At the SCAN0 level, TeOS [P21/m] shows a calculated VBM–CBM gap of 3.32 eV.
At the DFT-HSE06 level, a (112̄0)-oriented surface of Ti₂Hf₂C₃N [R3̄m, rhombohedral] (7.9-Å-thick slab) shows a calculated VBM–CBM gap of 0.00 eV.
According to DD-RSH-CAM, trilithium arsenide [Immm, orthorhombic] has a calculated VBM–CBM gap of 1.94 eV.
At the DFT (LDA) level, MoV₂Se₆ [C2/m, monoclinic] shows a calculated VBM–CBM gap of 0.00 eV.
According to optB88-vdW, Nb₂TiSi₃Ge₃ [C2, monoclinic] has a calculated VBM–CBM gap of 0.00 eV.
At the DFT-HSE06 level, a (100)-oriented surface of Pt₂La₂Ca [P4/mbm, tetragonal] (4.0-Å-thick slab) shows a calculated VBM–CBM gap of 0.00 eV.
At the DFT (LDA) level, Ti₂ZrAl₄O₁₂ [R3̄, rhombohedral] shows a calculated VBM–CBM gap of 3.07 eV.
At the PBE0 level, AuCs₅O₂Te [P4/mmm, tetragonal] shows a calculated VBM–CBM gap of 2.91 eV.
According to DFT-r2SCAN, ordered Ba₀.₅Sr₀.₂₅Ca₀.₂₅Se [P2/m, monoclinic] has a calculated VBM–CBM gap of 2.35 eV.
According to HISS+SOC, the (010) surface of InAl2Sb3 [Cc] (13.3 Å film) has a calculated VBM–CBM gap of 1.33 eV.
At the DFT-HSE06 level, arsenopyrite-type RhP2 [P21/c] shows a calculated VBM–CBM gap of 0.93 eV. Measurements on it find an optical gap of 1.0 eV (powder, 298 K, approximate, diffuse reflectance).
At the DFT-PBEsol level, a (110)-oriented surface of In₄Rh₅Zr [P4/mmm, tetragonal] (4.6-Å-thick slab) shows a calculated VBM–CBM gap of 0.00 eV.
At the DFT (LDA) level, a sheet of PtSeTe [P-3m1] (1 layer) shows a calculated VBM–CBM gap of 0.00 eV.
According to DFT (LDA), a (10-10) film of Hf2ZnC (about 8 Å thick (on the ordered crystal's own axes), with In for the outermost Zn) has a calculated VBM–CBM gap of 0.00 eV.
According to WC, Sr2CdSb2 [Cmc21] has a calculated VBM–CBM gap of 0.61 eV.
According to DFT-HSE06, the (001) surface of BaCu2HfSe4 [I222] (12.7 Å film) has a calculated VBM–CBM gap of 2.64 eV.